First-principles data

1. the aqueous cleavage of the Si-O bond of Si(OH)3-OH by F⁻, 3 further explicit waters, etchant at 1 mol/L, associative path: PBE0-D3(BJ)/SMD//B3LYP-D4 (remark: this method missed its lab check) complexation free energy at 25 °C (reactant complex minus separated reactants) 4.4 kJ/mol, G(TS1) − G(separated reactants) for Si–F formation at 25 °C 42.7 kJ/mol, free energy ΔG of the reaction intermediate referenced to infinitely separated reactants (adduct, 25 °C) 32.6 kJ/mol, free energy of the second transition state (Si–O bond breaking and 2 hydrogen transfers) with respect to the isolated reactants at 25 °C 72.2 kJ/mol, ΔG(separated reactants → product complex) at 25 °C 18.5 kJ/mol
2. 180° ferroelectric domain wall lying in the (10-10) plane of wurtzite Al0.750Sc0.250N, inversion boundary IDB* with zigzag structure, one sample of random alloy disorder on 216 sites: HSE06 on r2SCAN+rVV10 geometries (remark: not checked against measurements) domain wall formation energy (DWE) 156 mJ/m², mean domain-wall motion barrier (rigid planar wall, one step) 380 mJ/m²
3. bixbyite indium(III) oxide (Ia-3, No. 206), Zn at an interstitial site, in the q = +2 charge state: hybrid DFT (HSE06) Zn self-force constant along the softest principal axis 8.8 eV/Å², on-site force constant of Zn along the intermediate principal axis 8.8 eV/Å², on-site force constant of Zn along the stiffest direction 10.0 eV/Å²
4. Ti(NH)I3* → Ti(HI)NI2* on N/Ti-terminated TiN(100): harmonic transition-state theory on optB88-vdW//rev-vdW-DF2 (remark: the same calculation in rev-vdW-DF2 missed its lab check on barriers) log10(kf/s⁻¹) at 200 °C -12.2, log10(kf/s⁻¹) at 300 °C -7.7, log10(kf/s⁻¹) at 400 °C -4.5
5. Si(001)-(2×1) surface terminated with hydrogen except at the reaction site, band of the umbrella of GeH3 bonded to Ge (2 modes per cell) at the reacting site after the step Ge2H6(g) → GeH3* + GeH3* (at the two atoms of one dimer (bare Ge and bare Ge)), in-plane cell area of 2.4 nm²: rev-vdW-DF2 (remark: the product may have lower forms) intensity-weighted average harmonic wavenumber 739 1/cm
6. superlattice of alternating (110) layers of perovskite SrTiO3 and BaTiO3, 1 and 3 cation planes in turn, stress-free, space group Pm, pseudocubic axes a ≤ b: r2SCAN+rVV10 (remark: this method missed its lab check; the cell is polar, so this may be a frozen ferroelectric's response; omits the quantum motion that keeps real SrTiO3 non-polar) soft-mode frequency along the a axis 166 1/cm, ω_soft (E ∥ b) 166 1/cm, c-axis soft-mode frequency 154 1/cm, proportion of the ionic dielectric response along a arising from the soft phonon 0.22, relative contribution of the soft mode to the lattice dielectric constant along b 0.22, fractional soft-mode contribution to ε_ion along c 0.57
7. gaseous Te(SiMe3)⁺, triplet, cation of: (trimethylsilyl)tellurium: r2SCAN-D4//ωB97X-D3(BJ) (remark: the singlet is spin-contaminated, so the true gap is probably about twice this) singlet–triplet splitting ΔEST (singlet minus triplet, no ZPE) 0.32 eV
8. non-crystalline In–Ga–Zn oxide with [In]:[Ga]:[Zn] = 4:1:1, O atom (bonded to 4 In; 3.29 Å from the defect) at interstitial H (charge +1; as a hydroxyl; nearest metals Ga at 2.4 Å, In at 2.7 Å, In at 2.7 Å, Ga at 2.9 Å and Ga at 3.1 Å): HSE06 on r2SCAN geometries (remark: such values missed their lab check; a learned potential made the glass; the sign means little, as η is near 1) C_Q(¹⁷O) 2.66 MHz
9. 2H-aluminum nitride, La substituting for Al: r2SCAN with HSE06 band edges + a polaron self-interaction correction (remark: such peaks were too low in GaN) free-to-bound emission peak (radiative electron capture, initial q = +1) 4.02 eV
10. non-crystalline In–Ga–Zn oxide with [In]:[Ga]:[Zn] = 5:1:6, O atom (bonded to 1 In and 3 Zn; 3.30 Å from the defect) at an O vacancy (charge +2; the missing O was bonded to 1 In, 1 Ga and 2 Zn; nearest metals Zn at 2.0 Å, Ga at 2.1 Å, In at 2.3 Å, Zn at 2.8 Å and Zn at 3.0 Å): HSE06 on r2SCAN geometries (remark: such values missed their lab check; a learned potential made the glass) C_Q(¹⁷O) 4.49 MHz
11. hydrogen-occupied oxygen vacancy (one H) in amorphous InGaZnO4: DFT (r2SCAN) (remark: a learned potential made the glass; not checked against measurements) site-to-site variation (standard deviation) of the reaction energy per H, vacancy (q = 0) filled from H2 gas to give the filled vacancy (q = +1), Fermi level at CBM 0.32 eV, site-to-site variation (standard deviation) of the reaction energy per H, vacancy (q = +2) filled from H2 gas to give the filled vacancy (q = +1), Fermi level at CBM 0.42 eV
12. surface decomposition of AlBr2Cl* to AlBr2* + Cl* on the Al termination of Al3Ta(110): optB88-vdW//rev-vdW-DF2 (remark: this method puts whole depositions too far uphill) ΔE_rxn (species adsorbed separately) 0.42 eV
13. near-interface oxygen vacancy in a-SiO2/a-InGaZnO4, structural model 2, d = 4.4 Å from interface 2 into a-SiO2, local coordination 2 × Si: hybrid DFT (HSE06) (remark: one site in one model; this method missed its lab check; includes rebonding) mass-weighted distortion ΔQ (+2/0) 16.8 amu^½ Å
14. reaction Ru(CH2CHCH2)2(cod)* → Ru(CH2CHCH2)2* + cod* on Ru(0001), cod: 1,5-cyclooctadiene: RPBE//rev-vdW-DF2 (remark: it probably has a faster way to split; only an estimate, as no saddle converged) transition-state energy referenced to the vapor-phase reactant 2.29 eV
15. SiC (silicon carbide) (P6_3mc, No. 186), 4H structure, (0001)[1-100] shear strain applied, other strain components free to relax: DFT (r2SCAN) Si-C bond length (most elongated bond of this type) under a shear strain of 0% 1.888 Å, Si-C bond length (most elongated bond of this type) under a shear strain of 1.4% 1.888 Å, Si-C bond length (most elongated bond of this type) under a shear strain of 3.5% 1.889 Å, Si-C bond length (most elongated bond of this type) under a shear strain of 7% 1.893 Å, Si-C bond length (most elongated bond of this type) under a shear strain of 10.5% 1.901 Å, Si-C bond length (most elongated bond of this type) under a shear strain of 14% 1.912 Å
16. carbon–xenon neutral-atom pair in isolation, state: lowest found, energy reference: free atoms: scalar-relativistic PBE0 (remark: not checked against measurements) interatomic potential at 1 Å 71.40 eV, interatomic potential at 1.1 Å 46.44 eV, interatomic potential at 1.2 Å 29.82 eV, interatomic potential at 1.3 Å 18.96 eV, interatomic potential at 1.4 Å 11.96 eV, interatomic potential at 1.5 Å 7.461 eV
17. bare W(110), AlCl3 adsorbed on a full inhibitor layer of (dimethylamino)trimethylsilane (bound by SiMe3(NMe2) → SiC5H14N* + ½ H2; 2.0 per nm²), 1.48 nm² cell: optB88-vdW//r2SCAN+rVV10 (remark: not checked against measurements) molecular adsorption energy, E(surface + molecule) − E(surface) − E(molecule) -1.53 eV
18. calcium–antimony neutral-atom pair in isolation, sign convention: + for a positive Sb end, state: lowest found: scalar-relativistic r2SCAN μ(R = 2 Å) -5.79 D, μ(R = 2.2 Å) -7.63 D, μ(R = 2.4 Å) -6.58 D, μ(R = 2.6 Å) -7.14 D
19. hydrogenated a-SiCN containing 39 atom % H (Si36N22C28H54 supercell), reaction Si-CH3 + H2O → Si-OH + CH4 of one molecule with one Si-CH3 bond, attack at the Si of one SiN2C2 unit, 1.85 Å bond picked for low final-state energy, leaving C attached to 3 H and 1 Si at 108°, 110° and 114° to this bond: r2SCAN on r2SCAN+rVV10 geometries (remark: not checked against measurements; the glass is a bond-switching model) pre-reaction complex (PRC) formation energy from the free gas molecule and the empty glass host -0.28 eV
20. clean cobalt (0001) surface, reaction Ru(EtCp)2 → Ru(EtCp)* + EtCp* (Ru(EtCp)2 = bis(ethylcyclopentadienyl)ruthenium), A = 0.84 nm² per cell: RPBE//r2SCAN+rVV10 (remark: not checked against measurements) reaction energy from the separated reactants to the adsorbed products, with the surface annealed 0.94 eV
21. amorphous Si3N4 with 4.3 NH2 and 4.3 NH per nm², HfCl4 adsorbed on a full inhibitor layer of butylamine (bound by BuNH2 → C4H11N*; 1.7 per nm²), less one molecule per cell,, 1.16 nm² cell: rev-vdW-DF2//r2SCAN+rVV10 (remark: not checked against measurements; one patch of a glass that a learned potential made; the slab has a lower form) molecular adsorption energy, E(surface + molecule) − E(surface) − E(molecule) -2.43 eV
22. hydroxylated monoclinic HfO2 (001) facet with 7.6 μ-OH groups per nm², O atom (in C5H7O2; bonded to C; accepting 2 H bonds from O) of reacted acetylacetone (enol) (split into C5H7O2 (on Hf) and H (on O)), θ = 0.95 nm⁻²: r2SCAN+rVV10 (remark: other products may be lower) d_O-C 1.26 Å, shortest H···acceptor distance among hydrogen bonds accepted from O 1.60 Å, Δz above the uppermost heavy atom of the adsorbate-free surface 2.1 Å
23. palladium–antimony neutral-atom pair in isolation, in the lowest electronic state located: scalar-relativistic r2SCAN gap from the lowest to the next electron configuration found with the atoms 1.6 Å apart 0.08 eV, gap from the lowest to the next electron configuration found with the atoms 1.8 Å apart 0.16 eV, gap from the lowest to the next electron configuration found with the atoms 2 Å apart 0.14 eV, gap from the lowest to the next electron configuration found with the atoms 2.4 Å apart 0.19 eV
24. NiO(tmeda) adsorbed on Ni(111), tmeda: tetramethylethylenediamine: optB88-vdW//rev-vdW-DF2 (remark: the same calculation in rev-vdW-DF2 missed its lab check) ΔEf (vs. Ni(s), CH4(g), NH3(g), H2O(g), H2(g)) 3.99 eV